Computed values

According to r2SCAN+rVV10, a loss peak (mostly the free O-H stretch of hydrogen-bonded OH2 bonded to Mg) in the infrared difference spectrum (after less before, reacting groups only, field normal to the surface, 20 cm-1 line width) of the step Mg-O-H* + HfCl4 → Mg-O-HfCl3* + HCl (earlier: MgCp2 binds at O-H and loses Cp as CpH, then H2O replaces the grafted group's Cp with OH, releasing CpH) on OH-terminated α-cristobalite SiO2(101) with 4.9 single Si-OH groups per nm² (lateral cell size 1.6 nm²) (remark: such values missed their lab check in r2SCAN+rVV10; other bonds also changed, which the equation doesn't show; the product may have lower forms) has a band position (harmonic approximation) of 3823 cm⁻¹.